Q: What does DFT (r2SCAN) give for Sr2NdBiO6 (space group P21/c)?
A: The ⟨V_Bader⟩(Sr) is 17.2 Å^3, the ⟨V_Bader⟩(Nd) is 16.4 Å^3, the ⟨V_Bader⟩(Bi) is 12.5 Å^3 and the ⟨V_Bader⟩(O) is 15.5 Å^3.

Q: What does r2SCAN+U give for monoclinic LiV₂(PO₄)(P₂O₇) (space group C2)?
A: The ⟨V_Bader⟩(Li) is 4.4 Å^3, the ⟨V_Bader⟩(V) is 8.1 Å^3, the ⟨V_Bader⟩(P) is 2.7 Å^3 and the ⟨V_Bader⟩(O) is 15.1 Å^3.

Q: What does DFT (r2SCAN) give for La3Al2 (space group P4/mbm)?
A: The ⟨V_Bader⟩(La) is 30.4 Å^3 and the ⟨V_Bader⟩(Al) is 33.3 Å^3.

Task: estimate the DFT (r2SCAN) result for Fe16SiC4 (space group C2/m).
Answer: ⟨V_Bader⟩(Fe) 10.5 Å^3, ⟨V_Bader⟩(Si) 12.3 Å^3 and ⟨V_Bader⟩(C) 9.0 Å^3

Task: estimate the r2SCAN+rVV10 result for monoclinic Rb₂PbSbH (space group P2₁/m).
Answer: ⟨V_Bader⟩(Rb) 31.9 Å^3, ⟨V_Bader⟩(Pb) 40.2 Å^3, ⟨V_Bader⟩(Sb) 50.8 Å^3 and ⟨V_Bader⟩(H) 22.7 Å^3

Q: What does r2SCAN+rVV10 give for orthorhombic ordered Mg₀.₅Cd₀.₅Se (space group Pmc2₁)?
A: The ⟨V_Bader⟩(Mg) is 6.8 Å^3, the ⟨V_Bader⟩(Cd) is 21.9 Å^3 and the ⟨V_Bader⟩(Se) is 40.0 Å^3.

Task: estimate the r2SCAN+rVV10 result for monoclinic Cs₂Mg₂Te₃ (space group C2/m).
Answer: ⟨V_Bader⟩(Cs) 41.2 Å^3, ⟨V_Bader⟩(Mg) 7.5 Å^3 and ⟨V_Bader⟩(Te) 59.3 Å^3

Task: estimate the DFT (r2SCAN) result for rhombohedral ordered Ba₀.₇₅Sr₀.₂₅Al₂ (space group R3m).
Answer: ⟨V_Bader⟩(Ba) 26.4 Å^3, ⟨V_Bader⟩(Sr) 20.0 Å^3 and ⟨V_Bader⟩(Al) 25.3 Å^3

Task: estimate the r2SCAN+rVV10 result for rhombohedral PdPtBi₆ (space group R3̄).
Answer: ⟨V_Bader⟩(Pd) 21.8 Å^3, ⟨V_Bader⟩(Pt) 24.2 Å^3 and ⟨V_Bader⟩(Bi) 28.9 Å^3

Q: What does DFT (r2SCAN) give for Cu2AgZn3 (space group P4/mmm)?
A: The ⟨V_Bader⟩(Cu) is 12.8 Å^3, the ⟨V_Bader⟩(Ag) is 17.4 Å^3 and the ⟨V_Bader⟩(Zn) is 12.6 Å^3.

Q: What does r2SCAN+U+rVV10 give for Na2InVBr6 (space group P1)?
A: The ⟨V_Bader⟩(Na) is 9.6 Å^3, the ⟨V_Bader⟩(In) is 29.6 Å^3, the ⟨V_Bader⟩(V) is 10.6 Å^3 and the ⟨V_Bader⟩(Br) is 38.8 Å^3.

Task: estimate the DFT (r2SCAN) result for orthorhombic Ba₂Pd₂Ge (space group Fdd2).
Answer: ⟨V_Bader⟩(Ba) 27.3 Å^3, ⟨V_Bader⟩(Pd) 25.1 Å^3 and ⟨V_Bader⟩(Ge) 26.4 Å^3